DFT results

| formula | functional | remark | result |
|---|---|---|---|
| Mo(CO)6* + O* → Mo(CO)5* + CO2* step on the (111) surface of Mo | rev-vdW-DF2 | - | Mo-C distance in the transition state (breaking bond) 3.15 Å; C-O distance in the transition state (forming bond) 1.60 Å; magnitude of the transition state's imaginary frequency (rigid slab) 307 cm-1; net Bader charge on the adsorbate in the transition state -3.80 e; zero-point correction to the forward barrier -0.03 eV |
| reaction Mo(Cp)* + H* → Mo* + CpH* on Mo/Si-terminated tetragonal MoSi2(110) | rev-vdW-DF2 | the saddle has no imaginary mode on a rigid slab; the saddle is only one stage's, and another may be higher; DFT didn't follow the whole path | Mo-C distance in the transition state (breaking bond) 3.13 Å; C-H distance in the transition state (forming bond) 1.11 Å; net Bader charge on the adsorbate in the transition state -0.31 e; zero-point correction to the forward barrier 0.09 eV |